Simulation summary

According to r²SCAN, Ba₃AgGa₂ (Cmmm) has a Drude plasma frequency of 3.58 eV, a root mean square (RMS) electron velocity on the Fermi surface of 5.81 ×10⁵ m/s, a resistivity–mean free path product (ρλ) of 23.0 ×10⁻¹⁶ Ω m², a ħω_p,min of 2.70 eV, a maximum plasma frequency of 4.18 eV and a ρ0λ along the best axis of 16.5 ×10⁻¹⁶ Ω m².